Calculated properties

* MgNi6Zn6 intermetallic (Immm): r2SCAN nearest neighbours (Ni–Zn) 2.42 Å, nearest neighbours (Ni–Ni) 2.44 Å, nearest neighbours (Mg–Zn) 2.69 Å
* K9Y3Si12O32F2 (P-1): r2SCAN electrons per atom (filled shells, O 2p) 5.2, band centre from the valence band top (filled shells, O 2p) -2.33 eV, electrons per atom (filled shells, F 2p) 5.9, band centre from the valence band top (filled shells, F 2p) -0.73 eV
* C2H8N4O6Zn (P-1): r2SCAN+rVV10 elastic constant (C11) 69.1 GPa, elastic constant (C12) 22.2 GPa, elastic constant (C13) 33.3 GPa, elastic constant (C22) 23.8 GPa, elastic constant (C23) 29.2 GPa, elastic constant (C33) 58.5 GPa
* LaRh3Zn2 intermetallic (P6/mmm): r2SCAN wavelength (dip in reflectance) 400 nm, reflectance (dip in reflectance) 43 %
* Ca2BiIrO8 (calcium bismuth iridium oxide) (Cmmm): r2SCAN calculated least direct gap 0.71 eV, calculated band gap with spin-orbit coupling 0.44 eV
* RhPd6Cu intermetallic (P4/mmm): r2SCAN electrons per atom (filled shells, Rh 4d) 8.2, band centre from the Fermi level (filled shells, Rh 4d) -2.48 eV, electrons per atom (filled shells, Pd 4d) 9.3, band centre from the Fermi level (filled shells, Pd 4d) -2.75 eV, electrons per atom (filled shells, Cu 3d) 9.8, band centre from the Fermi level (filled shells, Cu 3d) -1.94 eV
* TiTa6Ru5 (Cmmm): r2SCAN mean Bader charge (Ti) 0.84 e, mean Bader charge (Ta) 0.93 e, mean Bader charge (Ru) -1.28 e
* RbKNaBi (P63mc): r2SCAN+rVV10 electron density of states mass 0.10 m_e, effective density of conduction states at 300 K 8.4e+17 per cm³, distance to the next conduction band 1.68 eV, hole mass 1.8 m_e, hole density of states mass 3.0 m_e, effective density of valence states at 300 K 1.3e+20 per cm³
* Y8Si5As (I-4): r2SCAN unscreened plasma energy of free electrons 1.58 eV, lowest plasmon 14.75 eV, sunlight absorbed by an opaque piece 53 %, daylight through a 10 nm film 33 %, width of hyperbolic range 0.00 eV, mean interband ε2 from 800 to 2500 nm 21
* C32H36N2O4S2 (P-1): r2SCAN+rVV10 calculated band gap 2.15 eV
* CaVSiO5 (C2/c): r2SCAN+U mean Bader charge (Ca) 1.64 e, mean Bader charge (V) 2.28 e, mean Bader charge (Si) 3.31 e, mean Bader charge (O) -1.45 e
* Cs2SrHgF6 (cesium strontium mercury fluoride) (Fm-3m): r2SCAN shifted to the HSE06 gap refractive index at long wavelengths 1.54, electronic permittivity 2.37, refractive index at 589 nm 1.55, Abbe number 65, onset of direct absorption at 1 per μm 5.77 eV, calculated onset above band gap 0.46 eV
* V3Zn2N (vanadium zinc nitride) (P4132): r2SCAN formation energy -0.65 eV/atom
* Li2TlBiBr6 (lithium thallium bismuth bromide) (R-3): r2SCAN+rVV10 electron density of states mass 1.7 m_e, effective density of conduction states at 300 K 5.6e+19 per cm³, distance to the next conduction band 0.08 eV, hole mass 0.70 m_e, hole density of states mass 0.66 m_e, effective density of valence states at 300 K 1.3e+19 per cm³
* Sr2Au4Sn3Bi intermetallic (P-4m2): r2SCAN electrons per atom (filled shells, Au 5d) 9.7, band centre from the Fermi level (filled shells, Au 5d) -4.88 eV, electrons per atom (filled shells, Sn 5s) 1.7, band centre from the Fermi level (filled shells, Sn 5s) -7.41 eV, electrons per atom (filled shells, Sn 5p) 3.2, band centre from the Fermi level (filled shells, Sn 5p) -2.93 eV
* V5Re4 (I4/mmm): r2SCAN states at the Fermi level 0.48 per eV per atom
* Ce2OCl3 (C2/m): r2SCAN+U energy above hull 2 meV/atom, density 4.41 g/cm³
* Al2Ir2NiCoTi2 (P-4m2): r2SCAN mean Bader charge (Ti) 1.51 e, mean Bader charge (Co) -0.60 e, mean Bader charge (Ni) -0.70 e, mean Bader charge (Ir) -2.83 e, mean Bader charge (Al) 1.97 e
* YTiNbO6 (P-31c): r2SCAN electrons per atom (filled shells, Y 4d) 1.0, band centre from the valence band top (filled shells, Y 4d) -2.63 eV, electrons per atom (filled shells, Ti 3d) 1.9, band centre from the valence band top (filled shells, Ti 3d) -2.90 eV, electrons per atom (filled shells, Nb 4d) 2.5, band centre from the valence band top (filled shells, Nb 4d) -3.49 eV
* TiTaNb2 intermetallic (P4/mmm): r2SCAN net magnetic moment 0.00 μB/atom
* Ti2NbC (titanium niobium carbide) (C2/m): r2SCAN colour CIELAB (L*) 76, colour CIELAB (a*) 1, colour CIELAB (b*) -1, colour CIELAB (C*) 2
* Mg8IrCu2 intermetallic (C2/m): r2SCAN volume 18.1 Å³/atom
* Hf3CoGa3 intermetallic (C2/m): r2SCAN volume 17.2 Å³/atom
* Mg4AuBi intermetallic (P4/mmm): r2SCAN resistivity times mean free path along worst axis 20.6 ×10⁻¹⁶ Ω m²
* VI2 (R-3m): r2SCAN+U+rVV10 calculated least direct gap 2.80 eV, calculated band gap with spin-orbit coupling 2.72 eV
* Ba3Zn2In2Ge4 (barium zinc indium germanide) (P-3m1): r2SCAN mean Bader basin volume (Ba) 28.6 Å³, mean Bader basin volume (Zn) 21.9 Å³, mean Bader basin volume (In) 25.4 Å³, mean Bader basin volume (Ge) 32.0 Å³
* Nb3CS3 (P21/m): r2SCAN elastic constant (C11) 196 GPa, elastic constant (C12) 76.9 GPa, elastic constant (C13) 43.0 GPa, elastic constant (C22) 241 GPa, elastic constant (C23) 35.8 GPa, elastic constant (C33) 205 GPa
* LaCuAg2 (C2/c): r2SCAN interband ε2 (0.5 eV) 62, interband ε2 (0.75 eV) 37, interband ε2 (1 eV) 30, interband ε2 (1.25 eV) 22, interband ε2 (1.5 eV) 17, interband ε2 (2 eV) 16
* Rb2CoF6 (rubidium cobalt fluoride) (Fm-3m): r2SCAN+U nearest neighbours (Co–F) 1.79 Å, nearest neighbours (Rb–F) 2.99 Å
* Ag3VO4 (silver vanadium oxide) (I-42m): HSE06 calculated band gap 2.02 eV
* Cu5Zn (C2/m): r2SCAN interband ε2 (0.5 eV) 42, interband ε2 (0.75 eV) 11, interband ε2 (1 eV) 5.0, interband ε2 (1.25 eV) 2.8, interband ε2 (1.5 eV) 1.8, interband ε2 (2 eV) 4.3
* PrVO3 (praseodymium vanadium oxide) (P21/c): r2SCAN+U mean electron effective mass 26.00 m_e